Computed values

With r2SCAN, we obtain for Hf3O4H4 (space group P21/m) a shear elastic modulus of 107 GPa and a Young modulus of 272 GPa.
Calculations on TiCrPt6 (space group P63/mmc) with r2SCAN yield a shear elastic modulus of 92 GPa and a Young modulus of 247 GPa.